Crystal  Space group  Case  Theory  Result
hexagonal HfZr2  P6/mmm, No. 191  (10-10)-oriented surface, 4.3 Å slab  r2SCAN+D3(BJ)-ATM  work function φ 3.40 eV
tetragonal Mn4Al4Si3Ge  I4mm, No. 107  -  optPBE-vdW  net spin moment 0.53 μ_B/atom
tetragonal HfZr2TiN4  P4mm, No. 99  Nb_Zr center (site 1 of 2), 1/8 substitution  hybrid DFT (HSE06)  ΔE_sub 1.34 eV
cubic NbRhCuIn  F-43m, No. 216  (1 1 0)-oriented surface, 8.9 Å slab  DFT (PBEsol)  work function φ 4.38 eV